First-principles data

Compound, Space group, System, Method, Remark, Substitution energy [eV]
Zn2SnGeAs4, I-4, "lead substitutional on tin (Pb_Sn), 1 in 5", HSE, -, 0.7
LiTiIrSi, F-43m, "calcium substitutional on lithium (Ca_Li), 1 in 16", GGA-PBEsol, -, 2.8
CsIn3, F222, "Sn substituting for In (6-fold site), 1 in 18", GGA-PBEsol, -, 0.2
LaAg3Al2, P6/mmm, "In substituting for Al, 1 in 12", HSE, doubtful: it includes the strain energy of another functional's geometry, 0.2
A15 V3Ge, -, "ruthenium substitutional on germanium (Ru_Ge), 1 in 8", r²SCAN, -, 0.2
TlSe-type In0.5Ga0.5Te, -, "germanium substitutional on gallium (Ge_Ga), 1 in 8", PET-OMat-S (machine-learned potential), -, 0.8
Ag2HgGeTe4, I-4, "Pt substituting for Ag (site 1 of 2), 1 in 8", HSE, doubtful: it includes the strain energy of another functional's geometry, 0.8
15R-silicon carbide, R3m, "sulfur substitutional on carbon (S_C) (site 2 of 5), 1 in 35", HSE, doubtful: it includes the strain energy of another functional's geometry, 4.4
NbNi7, P-6m2, "gold substitutional on nickel (Au_Ni) (site 3 of 3), 1 in 21", LDA, doubtful: it includes the strain energy of another functional's geometry, 0.5
T′-La2CuO4, I4/mmm, "Cd substituting for La, 1 in 10", BEEF-vdW, doubtful: it includes the strain energy of another functional's geometry, 8.3
Ca2Rh4GaSn3, C222, "lead substitutional on tin (Pb_Sn) (4-fold site), 1 in 9", r²SCAN, -, 0.9
Zr2Ta2WC5, Cm, "Al substituting for Zr (site 2 of 2), 1 in 6", r²SCAN, -, 2.9
RbKAuAs, Ama2, "cadmium substitutional on gold (Cd_Au), 1 in 8", r2SCAN+rVV10, doubtful: it includes the strain energy of another functional's geometry, 1.1
Heusler MnFe2Al, Fm-3m, "Co substituting for Mn, 1 in 8", r²SCAN, not the ground state; doubtful, -0.8
Zn2BiSbO6, R-3, "nitrogen substitutional on oxygen (N_O), 1 in 18", HSE, doubtful: it includes the strain energy of another functional's geometry, 4.8
Al2NP, P-4m2, "carbon substitutional on nitrogen (C_N), 1 in 8", WC, doubtful: it includes the strain energy of another functional's geometry, 3.1
In6AlN7, R3m, "gallium substitutional on aluminum (Ga_Al), 1 in 4", r2SCAN+D3(BJ), -, 1.6
orthorhombic calcium zirconate, Pnma, "gold substitutional on zirconium (Au_Zr), 1 in 8", r²SCAN, doubtful: two programs disagree under PBEsol, 12.0
K2AgCuTe2, P-6m2, "strontium substitutional on potassium (Sr_K), 1 in 8", PET-MAD-S 1.6 (machine-learned potential), -, -0.8
Pd3S, Cmcm, "silver substitutional on palladium (Ag_Pd) (9-fold site), 1 in 24", GGA-PBEsol, -, 0.3
CaNiAgGe, P4/nmm, "silicon substitutional on germanium (Si_Ge), 1 in 8", GGA-PBEsol, -, -0.2
tin ditelluride (SnTe2), P63mc, "antimony substitutional on tellurium (Sb_Te) (site 1 of 2), 1 in 16", r²SCAN, doubtful: it includes the strain energy of another functional's geometry, 0.2
AgZnGa, I4mm, "indium substitutional on zinc (In_Zn), 1 in 9", SOGGA11, doubtful: it includes the strain energy of another functional's geometry, 0.3
YFeC, P42/mmc, "lutetium substitutional on yttrium (Lu_Y), 1 in 8", BLYP, doubtful: it includes the strain energy of another functional's geometry, 0.1